DFT results

Formula; Case; Theory; Remark; Activation entropy at 298 K and 1 bar (from separated reactants, singlet path) [J/(mol K)]; Zero-point contribution to the activation enthalpy (from separated reactants, singlet path) [kJ/mol]
gas-phase silylation Ni(dmap)2 + Si2H6 → Ni(SiH3)(dmap) + SiH3OCH(CH2N(CH3)2)(CH3); dmap: 1-dimethylamino-2-propoxide; ωB97X-D3(BJ); spin-contaminated; -189.8; 9.5